{"compound": "Sc₄AuAg₂In", "space_group": "R-3m", "method": "PET-OMAD-S (machine-learned potential)", "elastic constant C44 [GPa]": 28.23, "Poisson's ratio (Hill average)": 0.337, "longitudinal speed of sound in a polycrystal [km/s]": 4.208, "transverse speed of sound in a polycrystal [km/s]": 2.085, "elastic Debye temperature [K]": 257.8}